Calculations on a single Ti adatom on bare β-Mo2N(001) (unreacted with the surface) with RPBE (remark: the same calculation in r2SCAN+rVV10 missed its lab check) yield an E_bind vs. free atom (> 0 if bound) of 3.84 eV.
Calculations on a neutral Cl atom interacting with a neutral Lu atom in vacuum (lowest electronic state found, relative to the separate atoms) with scalar-relativistic Hartree-Fock (remark: not checked against measurements) yield an interaction energy at a separation of 0.3 Å of 7075.6 eV, an interaction energy at a separation of 0.35 Å of 4723.6 eV, an interaction energy at a separation of 0.4 Å of 3271.6 eV, an interaction energy at a separation of 0.45 Å of 2310.9 eV, an interaction energy at a separation of 0.5 Å of 1652.6 eV and an interaction energy at a separation of 0.6 Å of 896.7 eV.
With r²SCAN-D4//ωB97X-D3(BJ), we obtain for the gas-phase dissociative electron attachment e⁻ + IrH2F → IrH2 + F⁻ (remark: not checked against measurements) a thermochemical threshold at 0 K of 0.88 eV.
Calculations on the reaction Si-C + H2S → Si-SH + H-C of one molecule with one Si-C bond in amorphous Si₃₆N₂₂C₂₈H₅₄ (SiCN:H, [H] = 39 at.%) (mean over 3 typical bonds) with PBE0-D3(BJ) on r²SCAN+rVV10 geometries (remark: the same calculation in r2SCAN+rVV10 missed its lab check on reaction energies; the glass is a bond-switching model; many such bonds gave no path) yield a Δ_rE relative to the infinitely separated molecule and glass, negative if exoergic of 1.15 eV.
Calculations on BH₂Cl* → BHCl* + H* on Mo(110) with optB88-vdW//rev-vdW-DF2 (remark: the same calculation in rev-vdW-DF2 missed its lab check) yield an activation energy from the adsorbed reactant of 0.53 eV and a saddle-point energy with respect to the gaseous reactant of -2.07 eV.
With transition-state theory on HSE06-D3(BJ)//r²SCAN+rVV10, we obtain for the reaction Ru(tmm)(CO)3 → Ru(tmm)(CO)2* + CO (Ru(tmm)(CO)3 = tricarbonyl(trimethylenemethane)ruthenium) at a full inhibitor layer of (3-aminopropyl)triethoxysilane (bound by APTES + H* → SiC7H18NO2* + C2H6O; 1.4 per nm²), less one molecule per cell, on amorphous SiO₂ with 4.1 OH/nm² (1.45 nm² cell, gas at 10 Pa) (remark: not checked against measurements; one patch of a glass that a learned potential made; the slab has a lower form; with estimated vibrations) a log10 of the net rate per site in s⁻¹ at 150 °C, for this reaction in the absence of competing ones of -14.4, a log10 of the net rate per site in s⁻¹ at 250 °C, for this reaction in the absence of competing ones of -12.0 and a log10 of the net rate per site in s⁻¹ at 350 °C, for this reaction in the absence of competing ones of -10.3.
With r2SCAN, we obtain for an O atom (bonded to 3 In and 1 Zn; 3.29 Å from the defect) at an O vacancy holding one H (charge -1; as H on metal; the missing O was bonded to 3 In and 1 Zn; nearest metals Zn at 1.8 Å, In at 1.8 Å, In at 2.2 Å, Zn at 2.9 Å and In at 3.2 Å) in non-crystalline In-Zn oxide of metal composition In:Zn = 2:1 (remark: such values missed their lab check; a learned potential made the glass; it may ionize in a larger cell; metals trap two of the electrons, and in HSE06 such forms are almost never as stable as charge +1) an oxygen-17 quadrupolar coupling C_Q of -1.02 MHz and a quadrupole asymmetry parameter η of 0.71.
Calculations on interstitial nitrogen in Al₃Hf in I4/mmm, no. 139 (D022 structure) with PBEsol + defect scattering theory (remark: not checked against measurements) yield an isotropic average of the dilute-limit defect resistivity per at.% of 10.0 μΩ cm per at.%.
With r²SCAN-D4//ωB97X-D3(BJ), we obtain for the gas-phase ion-pair formation e⁻ + CH2tBu → CH3C(CH)(CH3)2⁺ (rearranged) + H⁻ + e⁻ (parent molecule: neopentyl radical) (remark: not checked against measurements) a thermochemical threshold at 0 K of 8.92 eV.
Calculations on Co impurity at the coincidence-matched Cu(111)/Ta(110) (bcc) heterointerface (one solute atom per 0.78 nm², matched at 14:10 surface cells, rotated by 10.2°, Ta strained by 3.1% and -2.7%) with r2SCAN (remark: not checked against measurements; an idealized interface, with no sites tried inside the Ta; the conductor would break within itself first) yield a solute segregation energy to the free Cu fracture surface relative to a substitutional site in bulk Cu (negative if bound) of 0.01 eV.
With r²SCAN+rVV10 with PBEsol's Born charges and ε∞, we obtain for anatase TiO2 with 5 Zr for Ti in 8 formula units (one quasi-random cell, stress-free, space group P2, the ideal anatase cell's axes a ≤ b, single domain at 0 K and fixed strain) (remark: this method missed its lab check) a differential permittivity along b averaged over fields from −1 to +1 MV/cm of 27.3, an induced dielectric polarization P_ind (E ∥ b, 1 MV/cm) of 2.33 μC cm⁻² and an energy-storage density W at E = 1 MV/cm (E ∥ b) of 1.16 J/cm³.
Calculations on the reaction O-[C5H13O2Si]* + HfCl4 → O-HfCl3* + [C5H13O2Si]Cl* at a full inhibitor layer of trimethoxy(propyl)silane (bound by Si(nPr)(OMe)3 + H* → SiC5H13O2* + CH4O; 2.0 per nm²) on amorphous TiO₂ with 4.1 OH/nm² (1.46 nm² cell, gas at 10 Pa) with transition-state theory on HSE06-D3(BJ)//r²SCAN+rVV10 (remark: not checked against measurements; from a constrained structure, not a true saddle; one patch of a glass that a learned potential made; the product can fall back, so it assumes a further step that takes 1 s; the top may be a constrained point on the way into the layer; with estimated vibrations) yield a log10 of the net rate per site in s⁻¹ at 150 °C, for this reaction in the absence of competing ones of -7.4, a log10 of the net rate per site in s⁻¹ at 250 °C, for this reaction in the absence of competing ones of -6.9 and a log10 of the net rate per site in s⁻¹ at 350 °C, for this reaction in the absence of competing ones of -8.1.
Calculations on gas-phase dissociative attachment (e + SnH₃(SiH₃) → SiH₃⁻ + SnH₃) with CCSD(T)//ωB97X-D3(BJ) (remark: not checked against measurements) yield a thermochemical threshold at 0 K of 1.46 eV.
With r2SCAN, we obtain for an O atom (bonded to 2 In and 2 Ga; 3.33 Å from the defect) at an O vacancy (charge 0; the missing O was bonded to 3 In and 1 Ga; nearest metals Ga at 1.5 Å, In at 1.8 Å, In at 2.4 Å, In at 3.3 Å and Ga at 3.3 Å) in non-crystalline In-Ga oxide of metal composition In:Ga = 3:1 (remark: not checked against measurements; a learned potential made the glass; with the core hole its sign may differ) an initial-state O 1s binding energy relative to the average for oxygen in the defect-free film of 0.46 eV and an O 1s BE shift (initial state only, same atom, defective minus pristine) of -0.26 eV.
Calculations on the first transition state in the aqueous cleavage of the Ga-O bond of Ga(OH)2(H2O)-OZn(OH)(H2O)2 (a cluster model of an oxide of In, Ga, Zn or Sn, such as IGZO or ITO) by HF2⁻ (3 further explicit waters, etchant at 1 mol/L, a path on which the metal first binds the new group; at this point: Ga-F forms) with B3LYP-D4/C-PCM yield a r(Ga–O_leaving) of 1.904 angstrom, an imaginary-mode frequency ν_i (magnitude) of 91 cm^-1, an interatomic distance r(Ga-F) for the developing bond of 2.592 angstrom and an angle between the forming bond and the leaving-group bond of 80 °.
With r2SCAN, we obtain for an O atom (bonded to 1 In and 4 Zn; to 4 Zn without the defect; 2.93 Å from the defect) at an O vacancy (charge +2; the missing O was bonded to 2 Ga and 1 Zn; nearest metals Ga at 1.8 Å, Zn at 2.0 Å, Ga at 2.7 Å, Zn at 3.0 Å and Zn at 3.5 Å) in non-crystalline In–Ga–Zn oxide with [In]:[Ga]:[Zn] = 1:3:6 (remark: not checked against measurements; a learned potential made the glass; includes a lasting rearrangement of the glass; without the cell's charged background, about 0.2 eV higher per unit of positive charge; with the core hole its sign may differ) an initial-state O 1s binding energy relative to the average for oxygen in the defect-free film of 0.03 eV and an O 1s BE shift (initial state only, same atom, defective minus pristine) of 0.07 eV.
With LAK on r²SCAN geometries, we obtain for an In atom (bonded to 5 O; 2.56 Å from the defect) at an O vacancy holding one H (charge +1; as H on metal; the missing O was bonded to 2 In, 1 Ga and 1 Zn; nearest metals Ga at 1.7 Å, In at 2.1 Å, In at 2.6 Å, Zn at 2.6 Å and Ga at 3.7 Å) in non-crystalline In–Ga–Zn oxide with [In]:[Ga]:[Zn] = 1:3:2 (remark: such values missed their lab check, which had only other elements; a learned potential made the glass) a ¹¹⁵In nuclear quadrupole coupling constant (C_Q) of 427 MHz.
With PBEsol on HSE06 geometries, we obtain for a pair made of fluorine substituting for oxygen and carbon substituting for oxygen in monoclinic gallium(III) oxide (charge 0, spin 1/2, on the O site with 3 Ga at a mean 1.91 Å and the O site with 3 Ga at a mean 1.87 Å, about C1 symmetry) (remark: this charge is never the stable one) an integrated spin density summed over all C sites of 0.77 electrons, an integrated spin density summed over all F sites of 0.01 electrons, an integrated spin density summed over all Ga sites of 0.04 electrons and an integrated spin density summed over all O sites of 0.19 electrons.
With RPBE-D3(0) on r²SCAN+rVV10 geometries, we obtain for one Ar atom on free-standing graphene with a six-atom hole (one ring) whose 6 rim atoms are replaced by N (remark: r2SCAN+rVV10 missed its lab check on the few such cases measured; partly strain, at r2SCAN+rVV10's lattice constant) an energy of the penetration transition state with respect to the free gas of 0.92 eV and a permeation barrier from the physisorbed state of 1.03 eV.
Calculations on the gas-phase dissociation AsH2(NCO)⁺ → AsH(NCO)⁺ + H with ωB97M-V//ωB97X-D3(BJ) (remark: not checked against measurements) yield a reaction energy for dissociation at 0 K of 1.82 eV.
Calculations on gaseous SiH2(thf) (name: dihydrido(tetrahydrofuran)silicon) with ωB97M-V without VV10//ωB97X-D3(BJ) yield a permanent dipole moment of 5.89 D.
With r2SCAN, we obtain for cation–anion co-doped tetragonal Hf₀.₅Zr₀.₅O₂ (P42/nmc) with Y on 6.25% of cation sites and F on 3.12% of anion sites (stress-free, one quasi-random Hf15Zr15Y2O62F2 cell) (remark: not checked against measurements; the tetragonal cell is distorted, and is tetragonal only on average; the atoms moved further after the cell was relaxed, which leaves some stress) a calculated bandgap energy (counting any defect levels) of 4.72 eV.
With LAK on r²SCAN geometries, we obtain for an O vacancy holding one H (charge 0; as H on metal; the missing O was bonded to 2 Ga and 1 Zn; nearest metals Ga at 1.9 Å, Ga at 2.0 Å, Ga at 2.5 Å, Zn at 2.5 Å and Zn at 3.1 Å) in non-crystalline Ga-Zn oxide of metal composition Ga:Zn = 1:5 (remark: not checked against measurements; a learned potential made the glass; this form is never the stable one in HSE06) a second-moment width √M_2 of the full In, Ga and H ESR hyperfine envelope of 75.8 mT, an overall ESR hyperfine broadening from In, Ga and H nuclei (standard deviation σ, single dominant nucleus excluded) of 1.9 mT and a spin PR (fraction of the ~150-atom supercell) of 0.045.
With r²SCAN+rVV10, we obtain for the etch reaction MgO(s) + 2 HCOOH(g) → Mg(HCOO)2(g) + H2O(g) of MgO(s) in Fm-3m an energy change of the overall reaction per etched atom of 1.04 eV.
With LAK + Boltzmann transport with a constant mean free path, we obtain for NbPtGe in Pnma, no. 62 (r2SCAN structure, axes b < a < c) (remark: the same calculation in r2SCAN missed its lab check) a low-field ordinary Hall constant at 295 K for a field applied along the a direction (positive if hole-like) of -1.84 ×10⁻¹⁰ m³/C, a normal Hall coefficient at 295 K (low field along b, negative for n-type conduction) of -7.35 ×10⁻¹⁰ m³/C, a normal Hall coefficient at 295 K in a weak magnetic field parallel to c (negative for n-type conduction) of -2.75 ×10⁻¹⁰ m³/C and a directional mean of the ordinary Hall coefficient for ω_cτ ≪ 1 at 295 K (R_H < 0 for electrons) of -3.98 ×10⁻¹⁰ m³/C.
Calculations on a Si-O• centre near the interface of SiO₂ on Si(001), model 4 (7.4 Å into the amorphous SiO2 from interface 1) with HSE06 (remark: one site in one model; this method missed its lab check) yield a mass-weighted displacement ΔQ between charge states 0 and -1 of 2.4 amu^½ Å.
Calculations on the second intermediate in the aqueous cleavage of the Si-N bond of Si(OSiH3)(NH2)2-NHSiH3 (a cluster model of silicon oxynitride) by OH⁻ (3 further explicit waters, etchant at 1 mol/L, associative path; at this point: adduct) with ωB97M-V/SMD//B3LYP-D4 yield a Wiberg index of the scissile Si–N bond to the leaving group of 0.40, a charge of the central Si in Knizia's intrinsic atomic orbital scheme of 1.74 e and an IAO charge on the leaving N of -0.97 e.
Calculations on the gas-phase dissociative electron attachment e⁻ + ZrCp(NMe2)3 → Zr(NMe2)3⁻ + Cp with ωB97M-V//ωB97X-D3(BJ) (remark: not checked against measurements) yield a thermochemical threshold at 0 K of 4.12 eV.
Calculations on an F atom (bonded to Si of the surface; F-surface Si 1.58 Å; one of 2 alike) of reacted NF3 (split into N (on Si) and 3 × F (on Si)) on Cl–Si(100)(2×1) with one Si–Cl bond per dimer atom (coverage 0.85 per nm²) with r²SCAN+rVV10 (remark: other products may be lower) yield a perpendicular height above the outermost heavy atom of the adsorbate-free substrate of 0.0 angstrom.
With ωB97M-V//ωB97X-D3(BJ), we obtain for the gas-phase dissociation SiF3(OSiMe3)⁻ → SiF2(OSiMe3)⁻ + F (remark: not checked against measurements; the ion is at best metastable; a dipole-bound anion wouldn't show in this basis) a reaction energy for dissociation at 0 K of 4.18 eV.
With HSE06 on r²SCAN geometries, we obtain for an O atom (bonded to 4 In at 2.09 to 2.32 Å) in non-crystalline In–Ga–Zn oxide with [In]:[Ga]:[Zn] = 10:1:1 (defect-free, quenched sample 2) (remark: such values missed their lab check; a learned potential made the glass) an oxygen-17 quadrupolar coupling C_Q of 3.60 MHz.
Calculations on gaseous (CH2SiH2)3 (name: 1,3,5-trisilacyclohexane) with ωB97M-V//ωB97X-D3(BJ) yield an E(cation//cation) − E(cation//neutral) of -0.84 eV.